RuNi [P4/mmm], +3% uniaxial strain along [100], other dimensions held / PET-OMat-S (machine-learned potential) / energy relative to the unstrained cell: 11.28 meV/atom / uniaxial stress, positive in tension: 9.200 GPa
Ag3Cd [#58], +1% biaxial strain in the (100) plane / PET-OMat-S (machine-learned potential) / energy relative to the unstrained cell: 1.078 meV/atom / mean in-plane stress, positive in tension: 0.907 GPa
InGa2AlO6 [R3], +2% biaxial strain in the (0001) plane / SevenNet-0 (machine-learned potential) / energy relative to the unstrained cell: 9.920 meV/atom / mean in-plane stress, positive in tension: 7.498 GPa
SnSe2O6 [Pa-3], +1.5% uniaxial strain along [001], other dimensions held / PET-MAD-S 1.6 (machine-learned potential) / energy relative to the unstrained cell: 0.570 meV/atom / uniaxial stress, positive in tension: 0.766 GPa